| Crystal | System | Method | Remark | Core-level Ru 3d5/2 binding energy (from the Fermi level, calibrated to one measured line) [eV] | Core-level Ru 3d5/2 binding-energy shift (relative to the substrate's own line) [eV] |
|---|---|---|---|---|---|
| Ru(0001) with 1 ML of H in fcc sites | surface Ru atom (bonded to 3 H and 9 Ru, and to Al of the adsorbate; 0.1 Å above the adsorbate-free surface's top heavy atom; one of 2 alike) beside intact adsorbed AlHMe2, coverage 0.99 per nm² | PBEsol ΔSCF on r2SCAN+rVV10 geometries | its lab check passed, but had no case like this; a bond of the surface opens | 279.76 | -0.24 |